First-principles data

one Sn atom filling a single Mo vacancy 3.1 Å beneath the Si-terminated (112) facet of tetragonal-phase MoSi2; rev-vdW-DF2 (remark: metastable, as a structure with a displaced host atom lies lower); height of the tin atom over the uppermost atoms of the pristine surface -2.69 Å; displacement Δr of Sn from its nominal lattice site 0.39 Å; distance between Sn and the closest Si atom 2.76 Å; distance between Sn and the closest Mo atom 2.96 Å; net Bader charge of Sn 0.33 e; maximum host-atom displacement Δr_max 1.10 Å
the reaction AlH2F* → AlHF* + H* on Al/Rh-terminated RhAl(110); harmonic transition-state theory on r²SCAN+rVV10//rev-vdW-DF2 (remark: the same calculation in rev-vdW-DF2 missed its lab check on barriers; a bond is so stretched that an adsorbate may be little more than its pieces); log₁₀(k_−1/s⁻¹), reverse step, per site with θ = 1 for each reacting adsorbate, T = 300 °C 11.9
gaseous Be(OH)⁺, singlet, cation of: hydroxoberyllium; ωB97X-D3(BJ); Hirshfeld charge on Be 1.06 e; charge on the hydroxy group from Hirshfeld population analysis -0.06 e
the reaction CCHCH2CCCH2CH2CO* → CCHCHCCCH2CH2CO* + H* on Ru(0001); rev-vdW-DF2 (remark: not checked against measurements); energy of reaction with all species adsorbed separately -0.21 eV
wurtzite GaN with 16.7% Zn and 16.7% Sn on the cation sublattice, zero external stress, random alloy modelled by one Ga32Zn8Sn8N48 SQS; PBEsol (remark: not checked against measurements; the gap is narrow, which makes responses unsure); low-frequency dielectric constant for E ⊥ c, clamped cell 12.19; ε_33^S (static) 13.44
amorphous indium gallium oxide with an atomic In:Ga ratio of 1:1, O atom (bonded to 1 In and 3 Ga at 1.89 to 2.20 Å), melt-quench model no. 3, without defects; r²SCAN with semicore states (remark: such values missed their lab check; a learned potential made the glass; the sign means little, as η is near 1); ¹⁷O quadrupolar coupling constant C_Q -2.14 MHz
amorphous In-Ga-Zn oxide (In:Ga:Zn = 1:1:4), O atom (bonded to 1 In and 3 Zn at 1.96 to 2.10 Å), defect-free, quenched sample 3; LAK on r²SCAN geometries (remark: such values missed their lab check; a learned potential made the glass); ¹⁷O quadrupolar coupling constant C_Q -3.14 MHz
hydroxylated rutile SnO2(110), with 4.7 terminal OH and 4.7 bridging OH per nm², after replacing 4.7 OH per nm² by F, 1.29 nm² cell; HSE06//r²SCAN+rVV10 (remark: sensitive to the slab's thickness); valence-band maximum (VBM) of the upper half-slab on the absolute vacuum scale -9.72 eV; E_LUMO − E_vac for the upper half of the slab -6.18 eV